First-principles data

With r2SCAN, of the electrons alone, at long wavelengths, we obtain for La2MgO4 (space group Pbcm) a birefringence of 0.061 and a refractive index of 2.058.

Calculations on Cu2MgTiO4 (space group C2/m) with r2SCAN+U, of the electrons alone, at long wavelengths yield a birefringence of 0.180 and a refractive index of 2.396.

Experiment gives WO3 (P21/c) a size of the birefringence of 0.42 (single crystal, 298 K, maximum birefringence, modified Chaulnes method) and a refractive index of 2.3. With r2SCAN+U, of the electrons alone, at long wavelengths, we obtain for beta-WO3 (space group Pbcn) a birefringence of 0.270 and a refractive index of 2.283.

With r2SCAN, of the electrons alone, at long wavelengths, we obtain for LaAl2N3 (space group Cmc21) a birefringence of 0.099 and a refractive index of 2.383.

Calculations on CuTiNbO5 (space group P21) with HSE06, of the electrons alone, at long wavelengths yield a birefringence of 0.116 and a refractive index of 2.102.

With HSE06, of the electrons alone, at long wavelengths, we obtain for LiGeBO3 (space group P63) a birefringence of 0.145 and a refractive index of 1.632.

Calculations on V2Mo2O11 (space group Pmn21) with r2SCAN+U, of the electrons alone, at long wavelengths yield a birefringence of 0.605 and a refractive index of 2.307.

Calculations on LiHoMgWN4 (space group I-4) with r2SCAN, of the electrons alone, at long wavelengths yield a birefringence of 0.190 and a refractive index of 2.312.

Calculations on Zn(OH)2·H2O (space group P1) with r2SCAN, of the electrons alone, at long wavelengths yield a birefringence of 0.020 and a refractive index of 1.546.

Calculations on Li4Al2Ti5Nb4O25 (space group P1) with r2SCAN, of the electrons alone, at long wavelengths yield a birefringence of 0.127 and a refractive index of 2.170.

Calculations on ZrO(SeO3) (space group P212121) with r2SCAN, of the electrons alone, at long wavelengths yield a birefringence of 0.044 and a refractive index of 1.906.

Calculations on RaLaGaTiO6 (space group R3) with r2SCANh, of the electrons alone, at long wavelengths yield a birefringence of 0.034 and a refractive index of 2.204.

With r2SCANh, of the electrons alone, at long wavelengths, we obtain for SrSn3S4 (space group R3) a birefringence of 0.101 and a refractive index of 2.737.

Calculations on PbTi3O7 (space group P21/m) with HSE06, of the electrons alone, at long wavelengths yield a birefringence of 0.075 and a refractive index of 2.313.

With r2SCANh, of the electrons alone, at long wavelengths, we obtain for NaTaWO6 (space group P3) a birefringence of 0.440 and a refractive index of 1.919.

Calculations on NaTiOF3 (space group Cmc21) with r2SCANh, of the electrons alone, at long wavelengths yield a birefringence of 0.317 and a refractive index of 1.654.

With r2SCAN, of the electrons alone, at long wavelengths, we obtain for CaMg5Ta2O2N6 (space group P4bm) a birefringence of 0.008 and a refractive index of 2.616.

With HSE06, of the electrons alone, at long wavelengths, we obtain for Li2TiO3 (space group C2/c) a birefringence of 0.224 and a refractive index of 2.097.

Calculations on NaSnBr3 (space group R3c) with r2SCAN, of the electrons alone, at long wavelengths yield a birefringence of 0.000 and a refractive index of 2.030.

Calculations on BeW3O7 (space group P63) with r2SCANh, of the electrons alone, at long wavelengths yield a birefringence of 0.319 and a refractive index of 2.642.

Calculations on Li2ScAlS4 (space group C2) with r2SCAN, of the electrons alone, at long wavelengths yield a birefringence of 0.059 and a refractive index of 2.436.

In the lab, LiBeF3 (phase not stated) shows a refractive index of 1.35. Calculations on LiBeF3 (space group C2/c) with r2SCAN, of the electrons alone, at long wavelengths yield a birefringence of 0.004 and a refractive index of 1.379.

Calculations on Si16C17 (space group P31m) with r2SCAN, of the electrons alone, at long wavelengths yield a birefringence of 0.036 and a refractive index of 2.581.

With HSE06, of the electrons alone, at long wavelengths, we obtain for CaCuTiNbO6 (space group R3) a birefringence of 0.122 and a refractive index of 2.287.